formula; symmetry; system; functional; remark; result
Cd₆O₈Ti; #225; -; DFT-HSE06; -; "lattice parameter a 9.330 angstrom; theoretical density 6.954 g cm⁻³; average nearest-neighbour interatomic distance 2.172 angstrom; minimum first-shell coordination distance d_min of Cd 2.333 angstrom; longest center-to-vertex distance in the Cd coordination polyhedron 2.358 angstrom"
CV₃; #59; -; mBEEF; doubtful: it includes the strain energy of another functional's geometry; formation energy per atom -0.34 eV/atom
AlCW₂; #194; -; TM; -; DOS within ~0.2 eV of EF 0.643 states/eV per atom
Li₃NbS₂Se₂; #9; -; DFT-HSE06; -; "theoretical density 2.371 g cm⁻³; average nearest-neighbour interatomic distance 2.383 angstrom; lattice parameter a 14.87 angstrom; b lattice parameter 8.735 angstrom; unit-cell edge length c 8.729 angstrom; conventional-cell β 123.9 deg"
O₅PdRaSr₂; #71; -0.8% [010] uniaxial strain; v2-sregTM; -; DOS within ~0.2 eV of EF 0.253 states/eV per atom
Co₇Pt; #225; -; rMGGAC; -; computed energy band gap 0.00 eV
AlCo₃Ni₄; #10; -; EAM (force field); -; B0 150 GPa
Mo₃S₂Se₆Sn; #156; -; HLE17; -; DOS within ~0.4 eV of EF 0.216 states/eV per atom
Ba₃Ga₃O₁₄SbSi₂; #150; -; SevenNet-0 (machine-learned potential); -; formation energy per atom -2.50 eV/atom
V2NbGe2; P4/mbm; -; DFT-PBEsol; -; formation energy per atom -0.33 eV/atom
C₂CaCoCr; #119; parallel magnetic moments; DFT-HSE06; -; computed energy band gap 0.00 eV
Rb₂SeTeTl₂; #15; -; DFT-PBEsol; -; average nearest-neighbor distance at the 10-coordinate Tl site 3.690 angstrom
CuPd₂Zr; #139; (110) biaxial strain, ε = -4.5%; DFT-r2SCAN; -; volume 14.8 A^3/atom
SrSe2; C2/c; on the lattice of CaSe2; DFT-HSE06; -; computed direct gap Eg,dir 1.309 eV
Cu₄MnS₅; #82; (001) biaxial strain, ε = +1%; DFT-r2SCAN; -; computed energy band gap 0.00 eV
FeCo2Ni; P4/mmm; on the lattice of WCo2Ni; DFT-r2SCAN; -; computed energy band gap 0.00 eV